Sc4AsP2Te (space group Cmmm, No. 65) was studied in PET-OMat-S (machine-learned potential), where its bulk modulus equals 85 GPa.

Within DFT (PBEsol), Sr2La2O2S3 (space group C2/m) is found to have a bulk modulus of 57 GPa.

Within LDA+U, In2MnZnF6 (space group Fm-3m, No. 225) is found to have a bulk modulus of 90 GPa.

Within PET-OMat-S+D3(BJ) (machine-learned potential), Lu4N2O3 (space group C2/m, No. 12) is found to have a bulk modulus of 133 GPa.

ordered ZnS0.2Te0.8 (space group I-4, No. 82) was studied in PET-MAD-S 1.6 (machine-learned potential), where its bulk modulus equals 51 GPa.

Within HISS, MgLuCu2 (space group Fm-3m, No. 225) is found to have a bulk modulus of 71 GPa.

Sc2CrN3 (space group I4/mmm, No. 139) was studied in SevenNet-l3i5 (machine-learned potential) (remark: not the ground state), where its bulk modulus equals 155 GPa.

Within r2SCAN meta-GGA, CuSnSb (space group P3m1, No. 156) is found to have a bulk modulus of 28 GPa.